DFT results

| Formula | Symmetry | Case | Functional | Remark | Formation energy from the elements [eV atom⁻¹] | measured |
|---|---|---|---|---|---|---|
| Ti₂ZrCoRh₂ | I4mm | - | r2SCAN | doubtful: it includes the strain energy of another functional's geometry | -0.7 | - |
| Ga₆Al₄P₈SbAs | Pm | - | PBEsol | - | -0.4 | - |
| ZrTaC2 | C2/m | - | BLYP | doubtful: it includes the strain energy of another functional's geometry | -0.9 | - |
| Ti5VRh6 | Immm | - | r2SCAN+D3(BJ) | - | -0.8 | - |
| TiBi₂ | Fddd | - | PET-MAD-S 1.6 (machine-learned potential) | - | -0.2 | - |
| Ge₂Bi₂Se₅ | Cm | - | r2SCAN+rVV10 | doubtful: it includes the strain energy of another functional's geometry | -0.3 | - |
| TaN | I41md | - | r2SCAN | - | -1.3 | TaN (phase not stated): formation enthalpy = -58.2 kcal/mol (298 K) |
| CoNi₅Zn₆ | Cmmm | - | PET-OMat-S (machine-learned potential) | - | -0.2 | - |
| Y₆Rh₅Ga | Immm | - | rev-vdW-DF2 | doubtful: it includes the strain energy of another functional's geometry | -0.8 | - |
| Zn₄SiGeSe₈ | I4̄ | - | HSE06 | - | -0.5 | - |
| Pt₃Cu₄Al | R3m | - | PBEsol | - | -0.1 | - |
| Ti5Rh4Pd | P4/mmm | - | LDA | doubtful: it includes the strain energy of another functional's geometry | -0.7 | - |
| Zr6MnSi2 | P-62m | - | r2SCAN+rVV10 | - | -0.5 | - |
| Ti₅VGa₆ | Immm | - | BLYP | doubtful: it includes the strain energy of another functional's geometry | -0.3 | - |
| La₆Co₂Pd | P3̄1m | - | r2SCAN+rVV10 | - | -0.1 | - |
| Ti₅FeN₆ | C2/m | - | r2SCAN | not the ground state | -1.6 | - |
| Hf₃Zr₃P₂As₂ | Cm | - | PET-OMat-S (machine-learned potential) | doubtful: it relaxed to a cell whose proportions differ from the given one's by over 8% | -0.9 | - |
| CuAg₂TaSSe₃ | Cm | - | PET-OMat-S+D3(BJ) (machine-learned potential) | - | -0.4 | - |
| Ba₄Sr₄Si₃Ge | P4̄3m | - | r2SCAN | - | -0.5 | - |
| NiPdIr₄Si₄ | C2/m | - | PBEsol | - | -0.6 | - |
| MgLaAgIn | F4̄3m | - | PET-MAD-S 1.6 (machine-learned potential) | - | -0.4 | - |
| Zr₄S₅SeTe₂ | Pm | - | rVV10 | - | -1.4 | - |
| CsRb₃Au₄ | R3̄m | - | PBEsol | - | -0.1 | - |
| NiSiP₂ | P3m1 | - | PBEsol | - | -0.3 | - |
| HfZrVS6 | Cm | sheet, 1 layer | LDA | doubtful: it includes the strain energy of another functional's geometry | -1.4 | - |
| β-RbCuC₂ | - | - | HSE06 | - | 0.2 | - |
| 2H-MoSSe | P6₃mc | two-dimensional crystal, number of layers: 1 | rev-vdW-DF2 | - | -0.8 | - |
| In5GaAl4P6Sb4 | Cm | - | r2SCAN | - | -0.3 | - |
| Ni2AuCuSn4 | P-3m1 | - | HSE06 | doubtful: it includes the strain energy of another functional's geometry | -0.2 | - |
| ZrRhZnIn | F4̄3m | - | HSE06 | doubtful: it includes the strain energy of another functional's geometry | -0.6 | - |
| Sr₃Al₃SiGeNbO₁₄ | P3 | - | SevenNet-0 (machine-learned potential) | - | -2.9 | - |
| Co₄BC | Fdd2 | - | HSE06 | doubtful: the cell's symmetry or starting geometry may have kept it from a lower structure | 0.5 | - |